The reaction O-H* + SiMe(OMe)3 → O-SiMe(OMe)2* + MeOH (first ligand exchange) on amorphous SiO2 with 4.1 OH per nm² (1.45 nm² cell) was studied in HSE06-D3(BJ)//r²SCAN+rVV10 (remark: one patch of a glass that a learned potential made), where its calculated gap of the thin slab with its surface states (before the step) equals 7.32 eV, its highest occupied level of the slab (before the step, relative to vacuum) equals -9.10 eV, its lowest unoccupied level of the slab (before the step, relative to vacuum) equals -1.78 eV, its calculated gap of the thin slab with its surface states (at the transition state) equals 6.26 eV, its calculated gap of the thin slab with its surface states (after the step, with any gaseous product gone) equals 6.80 eV and its highest occupied level of the slab (after the step, with any gaseous product gone, relative to vacuum) equals -8.23 eV.

The etch step (*Si)3SiCl + H2O(g) → (*Si)2SiCl(OH) + *SiH (H2O breaking the Si-Si back bond) on Si(111), with one H on each top Si atom (1.15 nm² cell) was studied in HSE06-D3(BJ)//r²SCAN+rVV10 (remark: its k-points omit Γ, so the gap may be too wide), where its calculated gap of the thin slab with its surface states (before the step) equals 1.85 eV, its highest occupied level of the slab (before the step, relative to vacuum) equals -5.50 eV, its lowest unoccupied level of the slab (before the step, relative to vacuum) equals -3.65 eV, its calculated gap of the thin slab with its surface states (at the transition state) equals 1.77 eV and its calculated gap of the thin slab with its surface states (with the products adsorbed) equals 1.91 eV.

Within r²SCAN+rVV10, the etch step (*Ge)(*GeH)2GeH + HF(g) + HF(g) → (*Ge)(*GeH)2GeF + HF(g) + H2(g) (HF replacing H, with a second HF as the proton's relay) on Ge(110), with one H on each top Ge atom (1.36 nm² cell) (remark: its k-points omit Γ, so the gap may be too wide) is found to have a calculated gap of the thin slab with its surface states (before the step) of 2.13 eV, a calculated gap of the thin slab with its surface states (at the transition state) of 1.74 eV and a calculated gap of the thin slab with its surface states (after the step, with any gaseous product gone) of 2.13 eV.

The etch step HBr(g) → Br (on 3 Y) + H (on 1 O) (HBr splitting its H-Br bond, starting over Y and O) on adsorbate-free bixbyite Y2O3(111) (simulation cell of 1.94 nm²) was studied in HSE06-D3(BJ)//r²SCAN+rVV10, where its calculated gap of the thin slab with its surface states (before the step) equals 4.36 eV, its highest occupied level of the slab (before the step, relative to vacuum) equals -6.38 eV, its lowest unoccupied level of the slab (before the step, relative to vacuum) equals -2.01 eV and its calculated gap of the thin slab with its surface states (with the products adsorbed) equals 4.38 eV.